Calculated properties

crystal & symmetry & system & method & remark & result \\
\hline
InSbSe3 & R3m & - & PBEsol+D3(BJ) & doubtful: the gap is so narrow that the bands may be inverted & directionally averaged hole effective mass (harmonic mean) 0.284 m0 \\
Ta2VNbO10 & Amm2 & at 20 GPa & DFT-PBE & doubtful & directionally averaged hole effective mass (harmonic mean) 1.135 m0 \\
Ca2BiTaO6 & I4/m & - & DFT-PBE & - & directionally averaged hole effective mass (harmonic mean) 0.489 m0 \\
InGe2SbS5 & - & sheet, +1.2% biaxial strain in its plane & DFT-PBE & doubtful & directionally averaged hole effective mass (harmonic mean) 0.422 m0 \\
ordered AlAs0.5Sb0.5 & R3m & - & DFT (LDA) & - & directionally averaged hole effective mass (harmonic mean) 0.200 m0; shear modulus (VRH average) 34.01 GPa; aggregate Young's modulus Y (VRH) 86.54 GPa; C11 113.8 GPa; C12 39.64 GPa \\
Se3Cl2 & P21/c & +1.2% [100] uniaxial strain & PBE+D3(BJ) & doubtful & directionally averaged hole effective mass (harmonic mean) 1.871 m0 \\
alpha-quartz silicon(IV) oxide & - & (0001) plane strained biaxially by +1% & DFT (r2SCAN) & doubtful & directionally averaged hole effective mass (harmonic mean) 3.257 m0 \\
ZnCdMgO3 & Cm & (001) plane strained biaxially by +0.5% & DFT (LDA) & - & directionally averaged hole effective mass (harmonic mean) 0.530 m0; ΔE vs. the undeformed cell 0.274 meV atom⁻¹; direction-averaged in-plane stress σ_ip (positive for tension) 0.683 GPa \\
Lu2MgO4 & I4/mmm & using the MgLa2O4 cell parameters & DFT (r2SCAN) & - & directionally averaged hole effective mass (harmonic mean) 1.246 m0 \\
BiSb3Se3Te3 & R3m & - & PBE+D3(BJ) & doubtful: the gap is so narrow that the bands may be inverted & directionally averaged hole effective mass (harmonic mean) 0.286 m0 \\
Ga3AlP4 & Cm & - & MS2 & - & directionally averaged hole effective mass (harmonic mean) 0.316 m0 \\
beta-Si3N4 & P63/m & +2.25% biaxial strain in the (11-20) plane & SCAN & - & directionally averaged hole effective mass (harmonic mean) 1.001 m0 \\
ordered Mg0.75Zn0.25S0.5Se0.5 & P3m1 & - & mBJ & - & directionally averaged hole effective mass (harmonic mean) 0.837 m0 \\
ordered Ga0.6Al0.4N & I-4m2 & - & DFT-PBE & - & directionally averaged hole effective mass (harmonic mean) 0.523 m0 \\
YTaO4 & P21 & - & WC & - & directionally averaged hole effective mass (harmonic mean) 1.877 m0 \\
ordered Cs0.5Li1.5S & P-3m1 & +2% biaxial (0001) strain at constant perpendicular cell length & DFT-PBE & - & directionally averaged hole effective mass (harmonic mean) 3.043 m0 \\